Simulation summary

With r²SCAN, we obtain for palladium (Pd) (space group Fm-3m) ((111)[11-2] shear loading, all other σ_ij = 0) (remark: not checked against measurements; a lower, probably false magnetic state was set aside) an engineering shear strain γ at the ideal shear strength of 19.2 %.